## bare Si(100), with buckled dimers (p(2×2)), etch step CH3F(g) → CH3 (on 1 Si) + F (on 1 Si) (CH3F breaking its C-F bond), 1.18 nm² cell
HSE06-D3(BJ)//r2SCAN+rVV10 results
remark: not checked against measurements
E_ads of the reactant prior to reaction (more negative = stronger binding): -0.41 eV
product energy with respect to the separated reactants: -3.60 eV

## α-cristobalite SiO2(101) surface with 4.9 single silanols/nm², etch step (*O)3Si(CH3) + HF(g) → (*O)2SiF(CH3) + *OH (HF breaking the Si-O back bond), lateral cell size: 1.63 nm²
HSE06-D3(BJ)//r2SCAN+rVV10 with a CCSD(T) cluster correction results
remark: not checked against measurements
E_ads = E(surface + reactant) − E(surface) − E(reactant): -0.57 eV
energy of reaction (infinitely separated reactants to product): 0.61 eV

## hydroxylated monoclinic ZrO2(-111), with 2.3 terminal OH, 2.3 bridging OH and 2.3 H2O per nm², reaction O-H* + SiMe3(NMe2) → O-SiMe3* + HNMe2 (first ligand exchange), computational cell spanning 1.33 nm^2
rev-vdW-DF2//r2SCAN+rVV10 results
remark: not checked against measurements
E(pre-reaction complex) − E(surface) − E(gas-phase reactant): -0.70 eV
overall reaction energy ΔE (isolated reactants → isolated products): -0.60 eV
reaction energy ΔE at the best site sampled, with reactants and products at infinite separation: -0.78 eV
pre-desorption reaction energy E_rxn (vs. separated reactants): -1.13 eV
desorption energy of the gaseous byproduct: 0.53 eV

## clean Si(001) 2×1, reaction GeH4(g) → GeH3* + H* (dissociative adsorption; GeH3 goes to the Ge atom and H to the Si atom) at the two atoms of one dimer (bare Si and bare Ge), 2.36 nm² simulation cell
HSE06-D3(BJ)//r2SCAN+rVV10 results
remark: not checked against measurements
adsorption energy before reaction, E(adsorbed) − E(separated): -0.65 eV
E_rxn (product vs. separated reactants): -2.15 eV